Formula; Case; Method; Remark; Result
isolated ZrO₂(111) slab of 5 cation planes built from the cubic P4̄3m phase; at -6% biaxial strain, bare, held to its symmetry; PBEsol on r2SCAN+rVV10 geometries; "not checked against measurements; includes the effect of the field from its faces' net charge; keeps its phase only while its symmetry is held"; "slab excess energy over the equally strained bulk, divided by the combined area of both faces 0.665 J m⁻²; energy relative to the unstrained bulk monoclinic (P21/c) phase 416.1 meV per cation"
free-standing HfO₂(111) (rhombohedral R3 parent phase, thickness of 5 cation layers); indexing cell: 5.1 × 5.1 × 5.1 Å, surfaces: bare, face naming: by as-cut polarization; LDA on r2SCAN+rVV10 geometries; "not checked against measurements; the film left that phase as it relaxed, and what it became depends on the search"; "slab energy in excess of the bulk crystal divided by the total area of both surfaces 1.159 J m⁻²; energy above the bulk monoclinic (P21/c) polymorph 501.5 meV per cation; vacuum-level shift on going from the negatively to the positively polarised face -2.05 eV"
substrate-free Hf₀.₅Zr₀.₅O₂ film 7 cation layers thick, cut parallel to the (112) plane of the tetragonal P42/nmc crystal; indexing cell: 3.6 × 3.6 × 5.2 Å, cation order: alternating Hf/Zr planes, adsorbates: none; HSE06 on r2SCAN+rVV10 geometries; "not checked against measurements; the film left that phase as it relaxed, and what it became depends on the search"; "slab energy in excess of the bulk crystal divided by the total area of both surfaces 1.479 J m⁻²; energy above the bulk monoclinic (P21/c) polymorph 608.3 meV per cation; magnitude of the vacuum-level offset between the two faces 0.01 eV"